compound & symmetry & system & method & remark & result \\
\hline
Sr$_{2}$PbGe$_{2}$ & Cmmm & - & PBEsol & - & density of states within about 0.2 eV of the Fermi energy 0.406 states/eV per atom \\
In$_{6}$NP$_{3}$As$_{2}$ & Cm & - & PBEsol & - & ΔH$_{f}$ -0.07 eV atom⁻¹ \\
B2 ruthenium monosilicide & - & - & LDA (VWN) & - & density of states within about 0.4 eV of the Fermi energy 0.152 states/eV per atom \\
Au3Cu & Pmmn & Hg substituting for Au (site 2 of 2), 1 in 24 & SevenNet-l3i5 (machine-learned potential) & - & substitution energy 0.30 eV \\
Mg$_{2}$MnIr$_{5}$B$_{2}$ & P4/mbm & Cu$_{Ir}$ (4-fold site), sublattice concentration 1/20 & PBEsol+DMFT & not the ground state & largest screened d-shell local moment in the paramagnetic phase 3.388 μ_B; highest instantaneous on-site magnetic moment of the d electrons 3.590 μ_B \\
γ-InSe & R3m & sheet, 1 layer & r2SCAN+D3(BJ) & - & mean nearest-neighbour distance 2.645 Å; vertical distance between the top and bottom atoms 5.335 Å; lattice parameter a 4.016 Å \\
Ba$_{5}$Ca & P4/mmm & He$_{i}^{0}$, Ca-rich environment, 24 atoms per supercell & PBEsol & - & formation energy E$_{f}$ 0.74 eV \\
Zn$_{4}$S$_{3}$Te & P$\bar{4}$m2 & Zn$_{Te}^{0}$, 32-atom simulation cell, with respect to the elemental phases & r²SCAN & doubtful: it includes the strain energy of another functional's geometry & formation energy E$_{f}$ 2.73 eV \\
Cd$_{5}$S$_{2}$Se$_{3}$ & I$\bar{4}$m2 & (100) facet, 8.5 Å thick film & PBEsol & - & specific surface energy 0.36 J/m2 \\
Rb$_{2}$NiBr$_{5}$ & I4mm & (100) facet, 14.9 Å thick film & HSE06 & - & ionization energy 6.99 eV \\
Sn$_{2}$Pb$_{2}$HgSe$_{5}$ & Cm & - & r²SCAN & doubtful: the cells may differ in a second way, such as a distortion that only some of them made, so their differences needn't come from the stated change & calculated bandgap energy 0.25 eV \\
In3Ga2As3Sb2 & Imm2 & - & HSE06 & - & calculated min. direct gap 0.201 eV \\
Cd$_{4}$ZnTe$_{5}$ & Cm & - & r2SCAN+SOC & - & hole effective mass (harmonic mean over directions) 0.190 m_e \\
Mg$_{3}$SSe$_{2}$ & Immm & (100) facet, 7.6 Å thick film & PBEsol & - & ionization energy 5.15 eV \\
Pt$_{3}$AuAs$_{8}$ & R$\bar{3}$ & V$_{As}^{0}$ (next to 1 As and 3 Pt), 24-atom simulation cell, with respect to the elemental phases & PET-OMat-S (machine-learned potential) & - & formation energy E$_{f}$ 2.45 eV \\
Sc2MnGe2 & P4/mbm & - & r²SCAN & not the ground state & net magnetization 0.74 μB/atom \\
AuAsTe & P$\bar{1}$ & - & HSE06 & - & calculated bandgap energy 0.00 eV \\
Nb4B2SnP & P-6m2 & neutral Sn interstitial, 32-atom cell & PBEsol & - & density of states within about 0.4 eV of the Fermi energy 0.434 states/eV per atom \\
ScHf$_{2}$Rh$_{4}$Zn & R$\bar{3}$m & (10$\bar{1}$0) facet, 3.9 Å thick film & HSE12s & - & density of states within about 0.2 eV of the Fermi energy 0.433 states/eV per atom \\
ScRh$_{4}$Ga$_{3}$ & R$\bar{3}$m & - & r²SCAN & - & volume per atom 14.1 Å³/atom \\
Ca$_{5}$ZnIn$_{4}$ & P4/mmm & (110) facet, 8.0 Å thick film & r²SCAN & doubtful: the cells may differ in a second way, such as a distortion that only some of them made, so their differences needn't come from the stated change & E$_{vac}$ − E$_{F}$ 3.47 eV \\
LiIO3 & P3 & neutral H interstitial, 30-atom cell, from the pure elements & MACE-MPA-0 (machine-learned potential) & - & formation energy E$_{f}$ -0.80 eV \\
Ta$_{3}$B$_{4}$ & Immm & - & BEEF-vdW & - & density of states within about 0.4 eV of the Fermi energy 0.275 states/eV per atom \\
Mn3Co2Pt2Ni5 & Pm & neutral Mn vacancy (next to 2 Co, 9 Ni and 1 Pt), 24-atom cell, from the pure elements & r²SCAN & - & formation energy E$_{f}$ 2.88 eV \\
Ni$_{5}$Si & Pmmn & (010) facet, 10.9 Å thick film & MS-PBEl & doubtful: it includes the strain energy of another functional's geometry & specific surface energy 2.39 J/m2 \\
Pt$_{5}$Cu$_{4}$ & I4/mmm & (100) facet, 16.1 Å thick film & r²SCAN & - & mean nearest-neighbour distance 2.611 Å; slab thickness d between the centres of the outermost atoms 14.69 Å; minimum distance between any two atoms 2.539 Å \\
Ir$_{2}$Pd$_{3}$ & R$\bar{3}$m & - & HSE06 & - & calculated bandgap energy 0.00 eV \\
La$_{3}$Pd & Pnma & - & PBEsol & - & lowest optical-branch frequency at the BZ center (negative for an imaginary mode) 35.98 cm⁻¹ \\
dittmarite-type KH2NiPO5 & - & (100)-oriented surface, 11.0 Å film & r²SCAN & - & ionization energy 5.54 eV \\
Ti$_{5}$Pt$_{5}$Ge$_{3}$Si$_{2}$ & Cm & P$_{Si}$ (site 2 of 2), sublattice concentration 1/6 & PBEsol & doubtful: the moment doesn't fit the electron count, so bands are partly filled on this k-mesh & total spin magnetic moment of the cell 0.578 μ_B; maximum local spin moment 0.098 μ_B \\
LaSn & P2$_{1}$/m & - & HSE06 & - & elastic Debye temperature θ$_{D}$ 244.7 K \\
AgAl3In2Se8 & P-4 & - & r²SCAN & - & volume per atom 26.6 Å³/atom \\